Simulation summary

crystal, space group, case, method, remark, E − E(R3m) [meV atom⁻¹]
6H-SiC, P63mc, started as P63mc (form 1), r2SCAN meta-GGA, doubtful: it includes the strain energy of another functional's geometry, -0.03